According to PET-OMAD-S (machine-learned potential), ordered Mg0.8Cd0.2S (I-4m2, #119) has a min. optical phonon freq. at Γ (imag. as negative) of 52.23 1/cm.
According to GGA-PBE, the In_Sn defect in HfSn2GeO8 (Immm, #71) (1 of 4 replaced) has a substitutional energy of 2.18 eV.
At the DFT-LDA level, body-centered tetragonal indium metal shows a D(E) averaged from about 0.2 eV below to about 0.2 eV above E_F of 0.448 states/eV per atom and an average Fermi velocity of 14.65 10⁵ m/s.
At the GGA-PBEsol level, MoSiC2 (R3m, #160) shows a lattice constant a of 3.091 Å and a lattice parameter c of 16.65 Å.